First-principles data

Crystal  System  Theory  Remark  Result
N-vacancy defect near the interface of an amorphous Al₂O₃ film on amorphous Si₃N₄  4.1 Å into a-Si₃N₄ from interface 2, 2 Si neighbors, EF = E_VBM(a-Si₃N₄), N₂ molecule reference  DFT-HSE06  one site in one model; its rebonding leaves an atom further out short of a bond; not checked against measurements  E^f (q = +2) -0.36 eV
SiH₃/iPr-amd-covered CoSi₂(111) (Si-terminated, 1.3 iPr-amd/nm²)  1.49 nm² cell, iPr-amd: N,N'-diisopropylacetamidinate  rev-vdW-DF2  this method missed its lab check on clean surfaces  E_form using SiH₄ gas and H₂ gas as references -0.72 eV
atomic N on Al(CH₃)-precovered (5.5 nm⁻²) Al/Co-terminated CoAl(110)  A = 0.91 nm²  optB88-vdW//rev-vdW-DF2  the same calculation in rev-vdW-DF2 missed its lab check on clean surfaces  E_form using NH₃ gas and H₂ gas as references 0.33 eV; adsorption energy difference from the bare surface (positive if weaker) 0.31 eV
CH3CH2CH2C adsorbed on Ir(100)  -  rev-vdW-DF2  this method missed its lab check  E_form using CH₄ gas and H₂ gas as references 1.70 eV
vacant Si site near the boundary between SiO₂ and a Si(111) substrate  in Si, 3.8 Å from interface 2, site coordinated by 4 Si, EF at the Si VBM, chemical potential referenced to Si  DFT-HSE06  one site in one model; the defect moves or rebonds away from this site; not checked against measurements  E^f (q = +2) 3.03 eV
F_O in amorphous In-Ga-Zn-O (In:Ga:Zn = 2:1:1)  O site with initial bond lengths O–Ga 1.86 and 1.88 Å, O–Zn 2.10 Å, O–In 2.14 Å, Fermi level at the CBM, chemical potentials from ½F₂ and ½O₂  DFT-HSE06  a learned potential made the glass; not checked against measurements; one site in one model; includes a lasting rearrangement of the glass  defect formation energy E^f[X^q] for q = +1 -0.29 eV
near-interface V_Si at SiO₂/4H-SiC(112̄0)  0.7 Å into the 4H-SiC from interface 2, at a site bonded to 3 C + 1 O, Fermi level at the VBM of 4H-SiC, against Si  DFT-r2SCAN  one site in one model; the defect moves or rebonds away from this site; includes a wider rearrangement of the stack; its rebonding leaves an atom further out short of a bond; not checked against measurements  E^f (q = -1) 5.55 eV
CHCHCH on Si-terminated Mo₅Si₃(110)  -  RPBE//rev-vdW-DF2  the same calculation in rev-vdW-DF2 missed its lab check  E_form using CH₄ gas and H₂ gas as references 3.97 eV
HCOO on the methylcyclopentadienyl-modified Rh(211) slab (initial MeCp surface density 1.7 per nm²)  A = 1.78 nm²  RPBE//rev-vdW-DF2  the same calculation in rev-vdW-DF2 missed its lab check on clean surfaces; the layer has a lower arrangement that the search missed  formation energy relative to H₂O(g), CH₄(g) and H₂(g) 1.31 eV
atomically adsorbed hydrogen on Ti-covered Al₃Ti(110) (Al-terminated, initial Ti coverage 17.9 per nm²)  A = 1.4 nm²  optB88-vdW//rev-vdW-DF2  the same calculation in rev-vdW-DF2 missed its lab check on clean surfaces; the surface itself rearranges; the program warned about an electronic state  energy of formation from H₂(g) -1.22 eV; adsorption energy difference from the bare surface (positive if weaker) -1.08 eV
vacancy on the Ga site near the interface of Si₃N₄ on both polar surfaces of Al₀.₂₅Ga₀.₇₅N  5.8 Å into the Al0.25Ga0.75N from interface 1, the metal face, (0001), of Al0.25Ga0.75N against Si3N4, at a site bonded to 4 N, Fermi level at the VBM of Al0.25Ga0.75N, against α-Ga  HISS  one site in one model; the defect moves or rebonds away from this site; a hybrid's energy for a metal is a doubtful reference; not checked against measurements  E^f (q = +4) 3.69 eV; E^f (q = +3) 4.13 eV; E^f (q = +2) 5.57 eV; E^f (q = +1) 7.16 eV
CH2CHCH2 adsorbed on Al-terminated Ni2Al3(10-11)  -  RPBE//rev-vdW-DF2  the same calculation in rev-vdW-DF2 missed its lab check  E_form using CH₄ gas and H₂ gas as references 2.49 eV
Al/Ru-terminated RuAl(110) with adsorbed RuO₃(OH)  -  rev-vdW-DF2  this method missed its lab check  formation energy referenced to solid Ru and gas-phase H₂O and H₂ 0.07 eV
NH₂NH adsorbed on (CH₃)₃CN-precovered Mo(321) with 3.0 (CH₃)₃CN per nm²  A = 1.67 nm²  r2SCAN+rVV10//rev-vdW-DF2  the same calculation in rev-vdW-DF2 missed its lab check on clean surfaces; the layer rearranges into a lower form than its reference; the search may have missed a lower arrangement of the layer  E_form using NH₃ gas and H₂ gas as references 0.05 eV
CH2 adsorbed on Si-terminated PtSi(011) (axes b < a < c) precovered with 3.8 CH3 per nm²  A = 1.58 nm²  r2SCAN+rVV10//rev-vdW-DF2  the same calculation in rev-vdW-DF2 missed its lab check on clean surfaces  E_form using CH₄ gas and H₂ gas as references 0.86 eV
Al(Me-amd) adsorbed on Al/Cu-terminated θ-CuAl2(101)  Me-amd: N,N'-dimethylacetamidinate  r2SCAN+rVV10//rev-vdW-DF2  the same calculation in rev-vdW-DF2 missed its lab check  formation energy ΔEf with respect to solid aluminum and gaseous CH₄, NH₃ and H₂ 2.98 eV